Relaxed structures from a DFT study of interstitial Na at the C core of the Lomer edge dislocation in SiC (F-43m)

They can include metastable forms and reference structures, such as a clean host or a free molecule. Learned potentials proposed many of the starting structures, and made any amorphous part.

The defect in the dipole's cell (C280NaSi280, net moment 1 μB), relaxed in r2SCAN:
561
Lattice="15.3561 -15.482 -1.5404 15.3562 15.482 1.5401 0 0 12.3218" pbc="T T T"
Si 15.324 -13.817 0
C 16.972 -12.725 0
C 13.924 -12.649 0
Si 15.75 -9.396 0
Si 18.828 -9.446 0
Si 12.741 -9.314 0
Si 9.731 -9.201 0
C 20.431 -8.359 -0.001
C 14.279 -8.263 0
C 17.314 -8.307 0
C 8.187 -8.194 0
C 11.272 -8.205 0
Si 6.649 -5.16 0
Si 9.726 -5.159 0
Si 12.736 -5.07 0
Si 15.731 -4.99 0
Si 18.814 -4.958 -0.001
Si 21.947 -4.913 -0.007
Si 25.136 -4.912 -0.007
C 8.188 -4.177 0
C 5.178 -4.058 0
C 11.197 -4.058 0
C 14.164 -3.906 0
C 17.213 -3.862 0
C 20.333 -3.8 -0.002
C 26.754 -3.798 -0.002
C 23.542 -3.742 -0.022
Si 7.039 -1.039 0
Si 9.338 -1.038 0
Si 4.181 -0.676 0
Si 12.198 -0.676 0
Si 1.134 -0.582 0
Si 15.243 -0.583 -0.001
Si 18.331 -0.518 -0.002
Si 28.757 -0.516 -0.002
C 15.076 -14.903 1.541
Si 14.08 -11.559 1.542
Si 17.127 -11.631 1.541
C 18.76 -10.563 1.541
C 15.667 -10.489 1.541
C 12.683 -10.369 1.542
Si 8.187 -7.18 1.54
Si 11.274 -7.183 1.54
Si 14.288 -7.194 1.541
Si 17.324 -7.195 1.541
Si 20.429 -7.213 1.541
Si 23.543 -7.218 1.54
C 6.64 -6.176 1.54
C 9.734 -6.176 1.54
C 12.779 -6.117 1.54
C 15.788 -6.083 1.54
C 18.865 -6.08 1.541
C 21.984 -6.049 1.54
Si 8.188 -3.173 1.54
Si 5.252 -3.016 1.54
Si 11.124 -3.015 1.54
Si 14.038 -2.82 1.54
Si 17.083 -2.76 1.54
Si 20.216 -2.679 1.541
Si 23.537 -2.715 1.541
Si 26.869 -2.679 1.54
C 6.772 -2.049 1.54
C 9.603 -2.048 1.54
C 3.933 -1.758 1.54
C 12.444 -1.758 1.54
C 15.46 -1.67 1.54
C 18.542 -1.611 1.54
C 28.548 -1.609 1.54
C 21.694 -1.483 1.54
C 25.395 -1.479 1.54
Na 23.543 -0.243 1.54
Si 6.238 1.435 1.54
Si 10.142 1.434 1.54
Si 3.053 1.598 1.54
Si 13.324 1.598 1.539
Si 16.406 1.664 1.54
Si 19.419 1.769 1.54
Si 27.666 1.77 1.54
Si 22.235 2.136 1.541
Si 24.849 2.137 1.54
C 8.187 2.407 1.54
C 4.781 2.654 1.54
C 11.595 2.655 1.539
C 14.759 2.758 1.539
C 17.807 2.833 1.539
C 20.682 3.063 1.54
C 26.404 3.064 1.54
C 23.542 3.344 1.541
Si 6.622 5.939 1.54
Si 9.753 5.938 1.539
Si 12.902 6.035 1.539
Si 15.979 6.085 1.539
Si 18.988 6.167 1.54
Si 21.998 6.281 1.54
C 8.187 7.105 1.539
C 11.3 7.124 1.539
C 14.416 7.177 1.539
C 17.451 7.219 1.54
C 20.457 7.277 1.54
Si 18.996 10.411 1.54
Si 12.916 10.525 1.538
Si 16.001 10.492 1.54
C 14.519 11.621 1.54
C 17.567 11.577 1.54
Si 15.321 -13.818 3.082
C 16.971 -12.725 3.081
C 13.922 -12.648 3.082
Si 15.75 -9.396 3.081
Si 18.828 -9.446 3.081
Si 12.741 -9.314 3.083
Si 9.731 -9.2 3.083
C 20.431 -8.359 3.082
C 14.279 -8.263 3.081
C 17.314 -8.307 3.081
C 8.187 -8.193 3.081
C 11.272 -8.204 3.081
Si 6.649 -5.16 3.08
Si 9.727 -5.159 3.08
Si 12.736 -5.07 3.08
Si 15.731 -4.99 3.081
Si 18.814 -4.958 3.083
Si 21.947 -4.913 3.088
Si 25.136 -4.912 3.088
C 8.188 -4.176 3.08
C 5.178 -4.058 3.08
C 11.197 -4.058 3.08
C 14.164 -3.906 3.08
C 17.213 -3.862 3.081
C 20.333 -3.8 3.083
C 26.753 -3.798 3.082
C 23.542 -3.742 3.103
Si 7.039 -1.039 3.08
Si 9.338 -1.038 3.08
Si 4.181 -0.676 3.081
Si 12.198 -0.676 3.08
Si 1.134 -0.582 3.081
Si 15.244 -0.583 3.081
Si 18.331 -0.518 3.082
Si 28.757 -0.516 3.082
Si 21.456 -0.356 3.122
Si 25.629 -0.353 3.121
C 5.899 0.377 3.081
C 10.479 0.377 3.08
C 2.802 0.516 3.081
C 13.575 0.516 3.079
C 16.657 0.579 3.08
C 19.734 0.683 3.085
C 27.353 0.684 3.086
C 22.689 1.094 3.1
C 24.397 1.094 3.1
Si 8.188 3.575 3.08
Si 4.909 3.76 3.081
Si 11.467 3.76 3.08
Si 14.604 3.85 3.08
Si 17.649 3.921 3.081
Si 20.598 4.111 3.087
Si 26.486 4.113 3.087
Si 23.542 4.304 3.089
C 6.596 4.779 3.081
C 9.778 4.779 3.08
C 12.97 4.92 3.08
C 16.063 4.994 3.08
C 19.046 5.113 3.082
C 22.008 5.275 3.082
C 25.077 5.275 3.082
Si 11.301 8.269 3.08
Si 14.407 8.287 3.08
Si 17.442 8.287 3.081
Si 20.456 8.298 3.081
C 9.747 9.434 3.08
C 12.865 9.403 3.08
C 15.943 9.4 3.08
C 18.952 9.365 3.08
Si 14.649 12.722 3.08
Si 17.696 12.661 3.08
C 16.274 13.813 3.08
C 15.069 -14.904 4.621
Si 14.079 -11.56 4.623
Si 17.126 -11.632 4.622
C 18.76 -10.563 4.622
C 15.666 -10.489 4.622
C 12.68 -10.371 4.622
Si 8.187 -7.179 4.621
Si 11.274 -7.182 4.621
Si 14.289 -7.193 4.621
Si 17.324 -7.194 4.622
Si 20.431 -7.212 4.624
Si 23.543 -7.216 4.623
C 6.64 -6.175 4.621
C 9.735 -6.175 4.621
C 12.779 -6.116 4.621
C 15.789 -6.082 4.621
C 18.866 -6.08 4.623
C 21.984 -6.048 4.626
Si 8.188 -3.173 4.621
Si 5.251 -3.016 4.621
Si 11.126 -3.015 4.62
Si 14.041 -2.82 4.621
Si 17.092 -2.759 4.622
Si 20.243 -2.674 4.625
Si 26.842 -2.674 4.624
Si 23.54 -2.537 4.622
C 6.772 -2.049 4.62
C 9.604 -2.048 4.62
C 3.931 -1.758 4.621
C 12.446 -1.758 4.62
C 15.465 -1.67 4.62
C 18.557 -1.612 4.62
C 28.533 -1.61 4.621
C 21.757 -1.481 4.626
C 25.331 -1.479 4.626
Si 6.237 1.435 4.621
Si 10.142 1.434 4.62
Si 3.052 1.598 4.622
Si 13.325 1.598 4.62
Si 16.409 1.664 4.622
Si 19.423 1.769 4.63
Si 27.662 1.77 4.631
Si 22.248 2.102 4.64
Si 24.836 2.103 4.64
C 8.187 2.407 4.621
C 4.78 2.654 4.621
C 11.595 2.655 4.62
C 14.76 2.758 4.62
C 17.808 2.834 4.621
C 20.694 3.054 4.624
C 26.392 3.054 4.623
C 23.543 3.332 4.625
Si 6.622 5.939 4.621
Si 9.753 5.938 4.621
Si 12.902 6.035 4.621
Si 15.98 6.085 4.621
Si 18.988 6.167 4.622
Si 21.998 6.282 4.623
C 8.187 7.105 4.621
C 11.3 7.124 4.621
C 14.416 7.177 4.62
C 17.451 7.22 4.621
C 20.457 7.278 4.621
Si 18.996 10.411 4.621
Si 12.916 10.525 4.622
Si 16.001 10.492 4.621
C 14.519 11.622 4.621
C 17.567 11.577 4.621
Si 15.317 -13.818 6.161
C 13.918 -12.65 6.161
C 16.969 -12.726 6.161
Si 15.75 -9.396 6.161
Si 18.828 -9.446 6.162
Si 12.741 -9.314 6.161
Si 9.73 -9.2 6.161
C 20.431 -8.359 6.163
C 14.279 -8.263 6.161
C 17.315 -8.307 6.162
C 8.187 -8.192 6.161
C 11.272 -8.204 6.161
Si 6.649 -5.159 6.161
Si 9.727 -5.159 6.161
Si 12.737 -5.069 6.161
Si 15.733 -4.988 6.161
Si 18.819 -4.954 6.162
Si 21.963 -4.888 6.162
Si 25.122 -4.887 6.162
C 8.188 -4.176 6.161
C 5.177 -4.058 6.161
C 11.198 -4.058 6.161
C 14.166 -3.906 6.161
C 17.216 -3.861 6.161
C 20.338 -3.796 6.163
C 26.749 -3.794 6.162
C 23.543 -3.692 6.159
Si 7.039 -1.039 6.161
Si 9.338 -1.038 6.161
Si 4.179 -0.677 6.161
Si 12.2 -0.676 6.161
Si 1.128 -0.582 6.162
Si 15.25 -0.583 6.161
Si 18.35 -0.517 6.162
Si 28.737 -0.515 6.162
Si 21.543 -0.366 6.168
Si 25.542 -0.363 6.168
C 5.898 0.376 6.161
C 10.48 0.376 6.16
C 2.8 0.515 6.161
C 13.578 0.515 6.16
C 16.664 0.577 6.16
C 19.757 0.676 6.161
C 27.331 0.677 6.162
C 22.723 1.069 6.163
C 24.362 1.07 6.163
Si 8.188 3.575 6.161
Si 4.909 3.76 6.162
Si 11.467 3.76 6.16
Si 14.605 3.85 6.161
Si 17.65 3.921 6.162
Si 20.602 4.106 6.165
Si 26.482 4.108 6.164
Si 23.542 4.299 6.166
C 6.596 4.779 6.162
C 9.778 4.779 6.161
C 12.97 4.92 6.16
C 16.063 4.994 6.161
C 19.049 5.111 6.162
C 22.01 5.274 6.163
C 25.075 5.274 6.162
Si 11.299 8.27 6.163
Si 14.406 8.287 6.161
Si 17.442 8.288 6.161
Si 20.456 8.299 6.161
C 9.747 9.435 6.166
C 12.865 9.403 6.162
C 15.942 9.401 6.161
C 18.951 9.366 6.161
Si 14.64 12.722 6.162
Si 17.692 12.661 6.161
C 16.269 13.813 6.161
C 15.069 -14.905 7.702
Si 14.079 -11.56 7.7
Si 17.126 -11.632 7.701
C 18.76 -10.564 7.701
C 15.666 -10.489 7.701
C 12.68 -10.371 7.7
Si 8.187 -7.179 7.701
Si 11.275 -7.182 7.701
Si 14.29 -7.193 7.701
Si 17.326 -7.194 7.701
Si 20.434 -7.206 7.701
Si 23.543 -7.21 7.701
C 6.639 -6.175 7.701
C 9.735 -6.175 7.701
C 12.779 -6.116 7.701
C 15.79 -6.082 7.701
C 18.867 -6.079 7.701
C 21.989 -6.039 7.701
Si 8.188 -3.173 7.701
Si 5.251 -3.015 7.701
Si 11.126 -3.014 7.701
Si 14.042 -2.82 7.701
Si 17.096 -2.758 7.701
Si 20.251 -2.667 7.702
Si 26.834 -2.668 7.701
Si 23.54 -2.534 7.701
C 6.771 -2.049 7.701
C 9.604 -2.048 7.701
C 3.929 -1.758 7.701
C 12.447 -1.758 7.701
C 15.467 -1.67 7.701
C 18.562 -1.612 7.701
C 28.528 -1.611 7.701
C 21.772 -1.481 7.701
C 25.316 -1.479 7.701
Si 6.237 1.435 7.701
Si 10.143 1.434 7.701
Si 3.05 1.598 7.701
Si 13.327 1.598 7.7
Si 16.413 1.663 7.701
Si 19.431 1.762 7.701
Si 27.654 1.763 7.701
Si 22.252 2.09 7.701
Si 24.833 2.09 7.701
C 8.187 2.406 7.701
C 4.78 2.653 7.702
C 11.596 2.654 7.7
C 14.762 2.758 7.7
C 17.812 2.832 7.7
C 20.698 3.05 7.701
C 26.387 3.051 7.701
C 23.543 3.326 7.701
Si 6.622 5.94 7.702
Si 9.753 5.939 7.702
Si 12.902 6.036 7.701
Si 15.98 6.085 7.701
Si 18.988 6.167 7.701
Si 21.999 6.282 7.701
C 8.187 7.106 7.702
C 11.299 7.124 7.702
C 14.416 7.177 7.701
C 17.451 7.22 7.701
C 20.457 7.278 7.701
Si 18.995 10.412 7.701
Si 12.912 10.528 7.702
Si 15.999 10.493 7.701
C 14.516 11.622 7.702
C 17.566 11.577 7.701
Si 15.321 -13.818 9.24
C 16.971 -12.725 9.241
C 13.922 -12.648 9.24
Si 15.75 -9.396 9.241
Si 18.829 -9.446 9.241
Si 12.742 -9.314 9.239
Si 9.731 -9.2 9.239
C 20.431 -8.359 9.24
C 14.279 -8.263 9.241
C 17.315 -8.307 9.241
C 8.187 -8.193 9.241
C 11.273 -8.204 9.241
Si 6.649 -5.16 9.242
Si 9.727 -5.159 9.241
Si 12.737 -5.069 9.241
Si 15.733 -4.989 9.241
Si 18.819 -4.954 9.241
Si 21.962 -4.888 9.241
Si 25.122 -4.887 9.241
C 8.188 -4.176 9.241
C 5.177 -4.058 9.242
C 11.198 -4.058 9.241
C 14.166 -3.906 9.241
C 17.216 -3.861 9.241
C 20.338 -3.796 9.24
C 26.749 -3.794 9.24
C 23.543 -3.693 9.244
Si 7.039 -1.039 9.241
Si 9.338 -1.038 9.241
Si 4.179 -0.677 9.242
Si 12.2 -0.676 9.241
Si 1.128 -0.582 9.241
Si 15.25 -0.583 9.241
Si 18.35 -0.517 9.24
Si 28.737 -0.515 9.24
Si 21.543 -0.366 9.234
Si 25.542 -0.364 9.234
C 5.897 0.376 9.242
C 10.48 0.376 9.241
C 2.799 0.515 9.242
C 13.578 0.515 9.24
C 16.664 0.577 9.241
C 19.756 0.676 9.24
C 27.331 0.677 9.241
C 22.723 1.069 9.24
C 24.362 1.07 9.24
Si 8.188 3.575 9.241
Si 4.908 3.759 9.242
Si 11.467 3.76 9.24
Si 14.605 3.85 9.24
Si 17.65 3.921 9.239
Si 20.602 4.106 9.238
Si 26.482 4.108 9.238
Si 23.542 4.299 9.237
C 6.596 4.779 9.241
C 9.778 4.779 9.241
C 12.97 4.919 9.24
C 16.063 4.994 9.24
C 19.049 5.111 9.24
C 22.01 5.274 9.24
C 25.075 5.274 9.24
Si 11.296 8.275 9.241
Si 14.405 8.288 9.241
Si 17.441 8.288 9.241
Si 20.456 8.299 9.241
C 9.742 9.444 9.241
C 12.863 9.405 9.241
C 15.941 9.401 9.241
C 18.951 9.366 9.241
Si 14.636 12.724 9.241
Si 17.691 12.662 9.241
C 16.266 13.813 9.241
C 15.076 -14.903 10.782
Si 14.08 -11.559 10.78
Si 17.127 -11.632 10.781
C 18.76 -10.563 10.781
C 15.667 -10.489 10.782
C 12.683 -10.369 10.78
Si 8.187 -7.18 10.781
Si 11.274 -7.183 10.781
Si 14.289 -7.194 10.781
Si 17.324 -7.194 10.781
Si 20.43 -7.212 10.779
Si 23.543 -7.216 10.779
C 6.64 -6.176 10.782
C 9.735 -6.176 10.782
C 12.779 -6.117 10.781
C 15.788 -6.083 10.781
C 18.866 -6.08 10.78
C 21.984 -6.049 10.776
Si 8.188 -3.173 10.782
Si 5.251 -3.016 10.782
Si 11.126 -3.015 10.781
Si 14.041 -2.82 10.781
Si 17.092 -2.759 10.781
Si 20.242 -2.674 10.778
Si 26.842 -2.675 10.778
Si 23.54 -2.537 10.781
C 6.772 -2.049 10.781
C 9.604 -2.048 10.781
C 3.93 -1.758 10.782
C 12.446 -1.758 10.781
C 15.465 -1.67 10.781
C 18.557 -1.612 10.782
C 28.533 -1.61 10.782
C 21.757 -1.481 10.776
C 25.332 -1.479 10.776
Si 6.237 1.435 10.781
Si 10.142 1.434 10.781
Si 3.052 1.598 10.781
Si 13.325 1.598 10.78
Si 16.409 1.664 10.779
Si 19.422 1.769 10.772
Si 27.662 1.77 10.772
Si 22.248 2.102 10.762
Si 24.836 2.103 10.762
C 8.187 2.406 10.781
C 4.78 2.653 10.782
C 11.595 2.654 10.78
C 14.76 2.758 10.78
C 17.808 2.834 10.779
C 20.694 3.054 10.779
C 26.392 3.054 10.779
C 23.543 3.332 10.777
Si 6.622 5.94 10.781
Si 9.752 5.939 10.78
Si 12.902 6.036 10.78
Si 15.979 6.085 10.78
Si 18.988 6.167 10.78
Si 21.998 6.282 10.779
C 8.187 7.105 10.78
C 11.299 7.124 10.779
C 14.416 7.177 10.78
C 17.451 7.22 10.781
C 20.457 7.278 10.781
Si 18.995 10.412 10.782
Si 12.912 10.528 10.78
Si 15.999 10.493 10.781
C 14.516 11.622 10.781
C 17.566 11.577 10.782
Si 21.456 -0.356 12.281
Si 25.629 -0.353 12.281
C 5.899 0.377 12.322
C 10.479 0.376 12.321
C 2.802 0.515 12.322
C 13.575 0.516 12.321
C 16.657 0.579 12.321
C 19.734 0.683 12.316
C 27.353 0.684 12.317
C 22.688 1.094 12.303
C 24.397 1.095 12.303
Si 8.188 3.575 12.321
Si 4.909 3.76 12.322
Si 11.467 3.76 12.321
Si 14.604 3.85 12.32
Si 17.649 3.921 12.32
Si 20.598 4.111 12.316
Si 26.486 4.113 12.316
Si 23.542 4.304 12.314
C 6.596 4.779 12.321
C 9.778 4.779 12.321
C 12.97 4.92 12.32
C 16.063 4.994 12.321
C 19.046 5.113 12.32
C 22.008 5.275 12.32
C 25.077 5.275 12.32
Si 11.299 8.27 12.319
Si 14.406 8.287 12.32
Si 17.442 8.287 12.321
Si 20.456 8.298 12.322
C 9.746 9.435 12.316
C 12.865 9.403 12.32
C 15.942 9.4 12.321
C 18.952 9.365 12.322
Si 14.64 12.722 12.321
Si 17.692 12.661 12.322
C 16.269 13.813 12.322
